r²SCAN+rVV10 predicts that antipolar orthorhombic (Pbca) Hf0.5Zr0.5O2 with Ga on 9.38% of the cation sites and P on 9.38% of the cation sites (stress-free, one quasi-random Hf13Zr13Ga3P3O64 cell) has an effective coordination of P atoms of 3.9, an average bond length of P of 1.565 Å, an effective coordination of O atoms of 2.8 and an average bond length of O of 2.005 Å.